First-principles data

Formula	Space group	System	Functional	Result
NaInSb3As	Pnma	temperature: 600, bands: hse06, carriers: electrons, doping: 19	AMSET without the carriers' screening of phonons (r2SCAN's bands fitted to HSE06's, with spin-orbit coupling)	μ_n at 600 K from AMSET 31 cm2/V·s; electron drift mobility along the second-best axis at T = 600 K from AMSET 33 cm2/V·s; Fröhlich scattering fraction for electrons in the impurity-free crystal at 600 K 89 %; Fröhlich scattering rate for electrons in the pristine material at 600 K 100.3 per ps; μ_n from AMSET at 600 K and 10¹⁹ electrons/cm³ 28 cm2/V·s; AMSET n-type conductivity at 600 K for n = 10¹⁹ cm⁻³ 44 S/cm
Pb7Bi4Se13	C2/m	-	AMSET without the carriers' screening of phonons (r2SCAN's bands fitted to HSE06's, with spin-orbit coupling)	μ_n at 600 K from AMSET 73 cm2/V·s; Seebeck coefficient calculated with AMSET at 600 K and an electron concentration of 10¹⁹ cm⁻³ -177 μV K⁻¹; electron drift mobility along the second-best axis at T = 600 K from AMSET 73 cm2/V·s; Fröhlich scattering rate for electrons in the pristine material at 600 K 118.8 per ps; Fröhlich scattering fraction for electrons in the impurity-free crystal at 600 K 93 %; AMSET n-type conductivity at 600 K for n = 10¹⁹ cm⁻³ 103 S/cm